bromine trifluoride (Cmc2_1) by r²SCAN+D3(BJ) => harmonic average of the effective mass of holes over crystal directions 1.798 m0
Ta3C2Si (P6_3/mmc) by PET-OMAD-S (machine-learned potential) => c44 189.7 GPa, VRH Poisson's ratio 0.300, polycrystalline longitudinal sound velocity 5.411 km/s, v_t (polycrystal) 2.889 km/s, θ_D from the mean sound velocity 412.7 K